clean m-HfO2(-111), Ta atom (bonded to 5 Cl, and to O of the surface) of intact adsorbed TaCl5, adsorbed at a surface density of 0.76 × 10¹⁴ per cm² by r²SCAN+rVV10 => shortest bond length Ta-Cl 2.31 Å, longest bond length Ta-Cl 2.50 Å, bond length Ta-O (to the surface) 1.88 Å, height above the adsorbate-free surface's top heavy atom 1.9 Å